| crystal | case | method | remark | mean initial-state Zn 1s binding-energy shift (of the 20 bonded to 4 O, relative to the mean of all) [eV] | mean initial-state Zn 1s binding-energy shift (of the 3 bonded to 5 O, relative to the mean of all) [eV] |
|---|---|---|---|---|---|
| amorphous ternary oxide containing gallium and zinc in a mole ratio of 2 to 1 | 24 Zn atoms, defect-free quenched configuration #5 | r²SCAN | not checked against measurements; a learned potential made the glass | 0.04 | -0.10 |